Simulation summary

[r²SCAN] La4InSn3 in Pmm2, no. 25: field gradient Vzz (In) = -11.3 ×10²¹ V/m², field gradient's asymmetry (In) = 0.78, quadrupole coupling size (In) = 210 MHz, highest NQR line (In) = 33.3 MHz
[r2SCAN+rVV10] CsRbAu2Se2 in Amm2, no. 38: field gradient Vzz (Cs) = -11.2 ×10²¹ V/m², field gradient's asymmetry (Cs) = 0.74, quadrupole coupling size (Cs) = 0.931 MHz, highest NQR line (Cs) = 0.188 MHz, field gradient Vzz (Rb) = -5.06 ×10²¹ V/m², field gradient's asymmetry (Rb) = 0.55